Simulation summary

According to r²SCAN+rVV10 with HSE06 band edges, Cu2ZnSnSe4(100) with a MgAl2O4(100) overlayer has an Ev(MgAl2O4) - Ev(Cu2ZnSnSe4) of -3.70 eV and an Ec(MgAl2O4) - Ec(Cu2ZnSnSe4) of 2.80 eV. According to r²SCAN, Rh3Pt in I4/mmm, no. 139 has a bulk modulus K of 281 GPa. According to r²SCAN+rVV10 with HSE06 band edges, P-3m1 HfS2(0001) on R-3 Te4O9(0001) has an Ev(HfS2) - Ev(Te4O9) of 0.781 eV and an Ec(HfS2) - Ec(Te4O9) of -0.993 eV. According to r²SCAN+rVV10, LaMg2(100) grown on BaNb4O6(001) has a work of separation W_sep of 2.27 J/m², a closest atomic contact across the interface of 2.15 Å and a contact potential difference of 0.0841 eV. According to r²SCAN+rVV10, ZnSe(110) grown on PaOBr3(001) has a work of separation W_sep of 0.113 J/m², a closest atomic contact across the interface of 3.01 Å and a dipole-induced potential shift at the interface of 0.287 eV. At the r²SCAN+rVV10 level, YCuS2(101) grown on LaOF(101) shows a work of separation W_sep of 0.905 J/m², a closest atomic contact across the interface of 1.90 Å and a dipole-induced potential shift at the interface of 1.53 eV. According to an optimally tuned hybrid (PBE-based), tetragonal PbBi2Nb2O9 has a tuned fraction of short-range exact exchange of 17.5 % and a spread of the WF selected for tuning of 2.22 Å². According to r²SCAN+rVV10, Pd3S(001) grown on V5Si3(110) has a work of separation W_sep of 4.19 J/m², a closest atomic contact across the interface of 2.22 Å and a contact potential difference of 1.30 eV. According to r²SCAN with HSE06 band edges, Au3Co on amorphous SiO2 (remark: a learned potential made the glass; doubtful) has a Schottky barrier to the valence band of 4.38 eV. At the r²SCAN level, YAu2Si in Cmcm shows a ρ of 11.15 g/cm^3, an energy above the convex hull of competing phases of 45 meV/atom, a cohesive energy of 4.62 eV per atom and a total density of states (TDOS) at EF of 0.36 per eV per atom. At the r²SCAN+rVV10 level, C2/c Bi2Ti4O11(100) on P4/nmm CaHCl(001) shows a work of separation W_sep of 0.132 J/m², a closest atomic contact across the interface of 2.62 Å and a dipole-induced potential shift at the interface of -0.845 eV. According to r²SCAN, CuGe in Imma, no. 74 has a formation energy per atom of 0.13 eV per atom. At the r²SCAN+rVV10 with HSE06 band edges level, MoSe2(0001) with a PrSF(001) overlayer (remark: 4f levels left out) shows an Ev(PrSF) - Ev(MoSe2) of -1.48 eV and an Ec(PrSF) - Ec(MoSe2) of -0.808 eV. According to r²SCAN+rVV10, WN(0001) grown on monoclinic HfZrO4(102) [ferroelectric hafnia (210)] has a closest atomic contact across the interface of 1.97 Å and a dipole-induced potential shift at the interface of 1.40 eV. At the r²SCAN+rVV10 level, NbGa3(001) grown on Ir(100) shows a work of separation W_sep of 5.90 J/m², a closest atomic contact across the interface of 2.64 Å and a contact potential difference of -1.33 eV. According to r²SCAN+rVV10 with HSE06 band edges, rhombohedral Ga2O3(10-11) with a MgCO3(10-14) overlayer has an Ev(MgCO3) - Ev(Ga2O3) of -0.310 eV and an Ec(MgCO3) - Ec(Ga2O3) of 2.21 eV. At the r²SCAN+rVV10 with HSE06 band edges level, a Zr(10-11)/cubic CdS(110) Schottky contact (remark: this method failed a lab check: a barrier's change between two metals on one substrate) shows a Schottky barrier to the conduction band of -0.0428 eV and a Schottky barrier to the valence band of 2.15 eV. According to r²SCAN+rVV10, hexagonal C(0001) grown on VN(100) has a work of separation W_sep of 0.510 J/m², a closest atomic contact across the interface of 3.25 Å and a contact potential difference of 0.317 eV. According to r²SCAN+rVV10, Ge4Te3Se in P2/c, no. 13 has a net spin moment of 0.00 μ_B/atom. According to r²SCAN+rVV10, Ti(10-10) grown on MoC(10-10) has a work of separation W_sep of 6.09 J/m², a closest atomic contact across the interface of 1.98 Å and a contact potential difference of -1.38 eV. According to r²SCAN+rVV10 with HSE06 band edges, a ScPt(110)/trigonal Si3N4(10-10) Schottky contact (remark: this method failed a lab check: a barrier's change between two metals on one substrate) has a Schottky barrier to the conduction band of 3.97 eV and a Schottky barrier to the valence band of 2.17 eV. According to r²SCAN+rVV10, Sn(100) grown on LaScO3(100), lattice match 2 (remark: this method failed a lab check: work of separation) has a work of separation W_sep of 0.819 J/m². According to r²SCAN+rVV10 with HSE06 band edges, Im-3m K(110) on F-43m AlP(110) (remark: this method failed a lab check: a barrier's change between two metals on one substrate) has a Schottky barrier to the conduction band of 0.273 eV and a Schottky barrier to the valence band of 1.99 eV. At the r²SCAN+rVV10 with HSE06 band edges level, a ZrSiS(001)/AlGaN2(010) [wurtzite (10-10)] Schottky contact (remark: this method failed a lab check: a barrier's change between two metals on one substrate) shows a Schottky barrier to the conduction band of 1.91 eV and a Schottky barrier to the valence band of 2.47 eV. According to r²SCAN+rVV10, BaCu2O2(001) grown on InGaP2(100) [zincblende (110)], lattice match 2 has a work of separation W_sep of 1.07 J/m², a closest atomic contact across the interface of 1.87 Å and a dipole-induced potential shift at the interface of -1.56 eV. According to HSE06+SOC, GaN/In0.125Ga0.875N on In0.25Ga0.75N(0001) (remark: this method failed a lab check: barrier for holes) has an Ev(GaN) - Ev(In0.125Ga0.875N) of 0.0153 eV. According to r²SCAN+rVV10, Al(100) grown on Y2O3(110) (remark: this method failed a lab check: work of separation) has a work of separation W_sep of 1.23 J/m². At the r²SCAN+rVV10 with HSE06 band edges level, Cmcm ZrSi2(021) on P63/mmc SrCuAs(11-20), fit 3 (remark: this method failed a lab check: a barrier's change between two metals on one substrate) shows a Schottky barrier to the conduction band of 0.281 eV and a Schottky barrier to the valence band of 0.243 eV. According to r²SCAN, a-Al2O3 with a ScTi metal gate (remark: a learned potential made the glass) has a work function of the separated electrode of 3.13 eV and an unrelaxed work of separation of 4.59 J/m². At the r²SCAN+rVV10 level, I4/mmm In(001) on P42/mnm CrO2(100) shows a work of separation W_sep of 1.83 J/m², a closest atomic contact across the interface of 2.11 Å and a contact potential difference of -2.44 eV. According to r²SCAN+rVV10 with HSE06 band edges, a Mg(10-10)/BaMg2As2(10-11) Schottky contact (remark: this method failed a lab check: a barrier's change between two metals on one substrate) has a Schottky barrier to the conduction band of 0.349 eV and a Schottky barrier to the valence band of 1.22 eV. At the HSE06+SOC level, the interface of Ga0.8125In0.1875As with In0.3125Ga0.6875As0.375P0.625 (substrate: In0.375Al0.625As(001)) shows an Ec(In0.3125Ga0.6875As0.375P0.625) - Ec(In0.1875Ga0.8125As) of 0.262 eV, an Ev(In0.1875Ga0.8125As) - Ev(In0.3125Ga0.6875As0.375P0.625) of 0.158 eV, a calculated energy gap of Ga0.8125In0.1875As of 0.780 eV and a calculated energy gap of In0.3125Ga0.6875As0.375P0.625 of 1.20 eV.